Calculated properties

orthorhombic Sc3SeS2 (Immm), (001) facet, 11.1-Å-thick slab; DFT-PBEsol; average DOS within approximately ±0.2 eV of the Fermi level: 0.562 states/eV per atom
trigonal Zr4CN3 (P-3m1), (10-10) facet, 13.8-Å-thick slab; DFT-PBEsol; average DOS within approximately ±0.2 eV of the Fermi level: 0.362 states/eV per atom
monoclinic Zr5Ru (C2/m), (100) facet, 5.1-Å-thick slab; r2SCAN+SOC; average DOS within approximately ±0.2 eV of the Fermi level: 1.365 states/eV per atom
tetragonal SrAg3Ga (I4mm), (100) facet, 9.4-Å-thick slab; DFT-HSE06 (remark: doubtful); average DOS within approximately ±0.2 eV of the Fermi level: 0.292 states/eV per atom
monoclinic MgGa5 (C2/m), (110) facet, 11.0-Å-thick slab; DFT-PBEsol (remark: doubtful); average DOS within approximately ±0.2 eV of the Fermi level: 0.370 states/eV per atom
LaPt2Ga (P63/mmc), (10-10) surface, 15.2 Å film; vdW-DF-C09; average DOS within approximately ±0.2 eV of the Fermi level: 0.509 states/eV per atom
monoclinic VAu (P21/m), (010) facet, 5.5-Å-thick slab; HSEsol+SOC; average DOS within approximately ±0.2 eV of the Fermi level: 0.551 states/eV per atom
Co2Ni2GeSi3 (Fmm2), (110) surface, 8.8 Å film; DFT-r2SCAN; average DOS within approximately ±0.2 eV of the Fermi level: 0.438 states/eV per atom; maximum local spin moment: 0.923 μB
Pt2Ni2Cu5Al (C2); HISS; average DOS within approximately ±0.2 eV of the Fermi level: 0.280 states/eV per atom
tetragonal CaY2Ru (P4/mmm), (110) facet, 7.2-Å-thick slab; DFT-PBEsol; average DOS within approximately ±0.2 eV of the Fermi level: 1.125 states/eV per atom
HfWTi2O8, (100) film, thickness ≈ 10 Å, indexed as {100} in the underlying tetragonal cell, S substituted for the outermost O; DFT-PBEsol; average DOS within approximately ±0.2 eV of the Fermi level: 0.349 states/eV per atom; spin polarization around the Fermi energy: 41.43 %; maximum local spin moment: 0.683 μB
tetragonal IrNiSn4 (P4/mmm), (101) facet, 10.9-Å-thick slab; DFT-PBEsol; average DOS within approximately ±0.2 eV of the Fermi level: 0.327 states/eV per atom
orthorhombic NbPt2 (Immm), (100) facet, 7.0-Å-thick slab; DFT-HSE06; average DOS within approximately ±0.2 eV of the Fermi level: 0.630 states/eV per atom
tetragonal MgLaRhSi2 (I-4m2), (100) facet, 10.3-Å-thick slab; r2SCAN+SOC; average DOS within approximately ±0.2 eV of the Fermi level: 0.564 states/eV per atom
monoclinic ScGeTe3 (P21/m), sheet, 1 ML; DFT (LDA); average DOS within approximately ±0.2 eV of the Fermi level: 0.403 states/eV per atom
ZrRh3Ge2 (P63/mmc), (10-10) surface, 11.0 Å film; DFT-PBEsol; average DOS within approximately ±0.2 eV of the Fermi level: 0.456 states/eV per atom
tetragonal La2Rh2In (P4/mbm), (100) facet, 3.8-Å-thick slab; MS-B86bl; average DOS within approximately ±0.2 eV of the Fermi level: 0.691 states/eV per atom
Ir8Co (I4/mmm), (110) surface, 11.4 Å film; DFT (LDA); average DOS within approximately ±0.2 eV of the Fermi level: 1.173 states/eV per atom
cubic Ti3In (Pm-3m), (111) facet, 4.7-Å-thick slab; DFT-r2SCAN; average DOS within approximately ±0.2 eV of the Fermi level: 1.920 states/eV per atom
triclinic Ag5In2Sn2 (P-1), (010) facet, 15.2-Å-thick slab; HISS; average DOS within approximately ±0.2 eV of the Fermi level: 0.312 states/eV per atom
tetragonal Pd3Au (I4/mmm), (100) facet, 7.9-Å-thick slab; DFT-PBEsol; average DOS within approximately ±0.2 eV of the Fermi level: 1.683 states/eV per atom
Sr4Mg3 (I4/mmm), (101) surface, 8.1 Å film; vdW-DF3-opt2; average DOS within approximately ±0.2 eV of the Fermi level: 1.042 states/eV per atom
orthorhombic CaTi2N3 (Immm), (010) facet, 4.1-Å-thick slab; DFT-r2SCAN; average DOS within approximately ±0.2 eV of the Fermi level: 0.474 states/eV per atom
CoNi2Se4 (C2/m), (001) surface, 15.9 Å film; r2SCAN+SOC; average DOS within approximately ±0.2 eV of the Fermi level: 0.712 states/eV per atom